First-principles data

| compound | case | functional | remark | E_seg^FS, interstitial solute from bulk MoSi2 to the MoSi2 fracture surface (negative = bound) [eV] |
|---|---|---|---|---|
| H (interstitial) at the CSL interface between MoSi2(110) (tetragonal) and TaN(0001) (WC prototype, N-terminated) | area per solute 0.71 nm², supercell with 4:9 surface cells, rotation angle 0.1°, in-plane strains in TaN of 2.8% and 2.5% | r2SCAN meta-GGA | not checked against measurements; an idealized interface, with no sites tried inside the TaN; the fracture surfaces are metastable; the host has moments that may be an artifact | -2.35 |